{"formula": "AlPtTiLi", "sg": "F-43m", "xc": "GGA-PBEsol", "B0 [GPa]": 147}